{"formula": "MgCd2Te3(11-20) surface", "sg": "P3m1", "case": "film thickness 7.0 Å", "xc": "DFT (LDA)", "E_vac − E_VBM [eV]": 5.6}
{"formula": "brookite TiO2(0 1 0) surface", "case": "film thickness 13.8 Å", "xc": "DFT-PBEsol", "E_vac − E_VBM [eV]": 7.8, "experimental value": "TiO2 (anatase, I41/amd): ionisation energy = 7.3 eV (valence band maximum relative to vacuum)"}